Simulation summary

ZnO, aluminum replacing zinc by a hydrogen-like model (on r2SCAN's band mass) (remark: a hydrogen-like estimate) => EC − ED (HSE06) 0.03 eV, min(ET − EV, EC − ET) for the deepest defect level in HSE06 0.03 eV
Ta2S3 (space group P21/m) by r2SCAN meta-GGA => volume 18 Å^3/atom
Nb3AlC2 (space group P63/mmc), (10-10) surface plane by the study of adsorption in BEEF-vdW (on RPBE's structures) => BEEF-vdW error estimate for E_ads(H) 0.09 eV, standard deviation σ_BEEF of the binding energy of adsorbed OH 0.20 eV, BEEF-vdW ensemble spread of the difference between the H* and OH* binding energies 0.13 eV
Ti4NiC2 (space group I4/mmm) by r2SCAN meta-GGA => volume 12 Å^3/atom
Sr3CuZn3 (space group C2/m), (20-1) surface plane by r2SCAN meta-GGA => surface energy per unit area 0.4 J m⁻²
Cs2(OH)Cl (space group P21/m) by HSE06 hybrid DFT => calculated energy band gap 5.6 eV
ThUC2 (space group R-3m) by r2SCAN meta-GGA => heat of formation -0.4 eV atom⁻¹
Hg4CdS5 (space group I-4m2) by r2SCAN+rVV10 => volume 25 Å^3/atom
K3V3O8 (space group P-3m1) by r2SCAN+U => OH adsorption free energy 0.00 eV, overpotential for the oxygen evolution reaction (OER) 1.80 V, ΔG_O* − ΔG_OH* 0.31 eV, unsigned offset of the step free energy ΔG(OH → O) from 1.6 eV 1.29 eV
L21 YAg2In, (211) surface plane by r2SCAN meta-GGA => E_vac − EF 3.7 eV
Ni4Cu2GeSi (space group P4/mmm) by r2SCAN meta-GGA => net spin moment 0.0 μ_B/atom
Mg (space group P-6m2), nonmagnetic calculation by r2SCAN meta-GGA => heat of formation 0.0 eV atom⁻¹
Cu3VTe3Se (space group R3m) by r2SCAN+rVV10 => electron effective mass 2.05 mₑ
AgZn2AlTe4 (space group I-4) by r2SCAN+rVV10 => volume 29 Å^3/atom
Hf8C2N3 (space group C2/m), (110) surface plane by r2SCAN meta-GGA => E_vac − EF 3.1 eV
C6N4 (space group P21/c), (10-2) surface plane by r2SCAN+rVV10 => surface energy per unit area 0.1 J m⁻²
Tb10In3Sb3 (space group P-62m), (10-10) surface plane by r2SCAN+rVV10 => surface energy per unit area 1.3 J m⁻²
HfNbC2 (space group R3m), (01-15) surface plane by r2SCAN meta-GGA => surface energy per unit area 2.2 J m⁻²
TiIrSi (space group Pnma) by RPBE (remark: −1.16 eV on another face) => OH adsorption energy (RPBE) -0.912 eV
Ga2V4O9 (space group P-3c1) by HSE06 hybrid DFT => calculated lowest direct bandgap 2.34 eV
calcium ferrite-type MgAl2O4 (space group Pnma), (001) surface plane by r2SCAN meta-GGA => surface energy per unit area 1.2 J m⁻² [experiment: MgAl2O4 (spinel, Fd-3m): mean surface energy 1.8 J/m² (surface enthalpy, average over faces, derived indirectly, oxide melt solution calorimetry)]
Ca3N2 (space group C2/m) by r2SCAN meta-GGA => volume 17 Å^3/atom
CdZn3Te4 (space group P-43m), copper interstitial by r2SCAN+rVV10 => volume change on inserting one Cu atom 14.6 Å³, total magnetic moment of the cell with one extra Cu atom relative to the pristine cell 0.00 Bohr magnetons
RbHoP2O7 (space group P21/c) by HSE06 hybrid DFT (remark: 4f levels left out) => calculated energy band gap 7.0 eV
Sc2TlC (space group P63/mmc) by r2SCAN meta-GGA => crystallographic density Dx 6.82 g/cm^3, atomisation energy per atom 5.08 eV atom⁻¹, DOS at EF 0.237 per eV per atom
ScCoGa5 (space group P4/mmm) by r2SCAN meta-GGA => energy cost of the most favourable interchange of two atoms of different species 2.19 eV
SmVO4 (space group I41/a), (001) surface by r2SCAN meta-GGA => r²SCAN adsorption energy E_ads of molecularly adsorbed H2 -0.14 eV
SrMg9In3 (space group C2/m) by r2SCAN meta-GGA => net spin moment 0.0 μ_B/atom
Ge4TeSe3 (space group Pmn21) by r2SCAN+rVV10 => crystallographic density Dx 5.61 g/cm^3, ΔE vs. competing phases 70 meV/atom, atomisation energy per atom 3.47 eV atom⁻¹
(NO2)8Rh(AsF6)7F6 (space group P-1) by r2SCAN+rVV10 => modulus of rigidity 12 GPa, elastic modulus 31 GPa
Ni2Ga3Ge (space group R3m) by r2SCAN meta-GGA => modulus of rigidity 45 GPa, elastic modulus 121 GPa
AgCu2AsS4 (space group I-42m) by r2SCAN meta-GGA => crystallographic density Dx 4.68 g/cm^3, ΔE vs. competing phases 21 meV/atom, atomisation energy per atom 3.41 eV atom⁻¹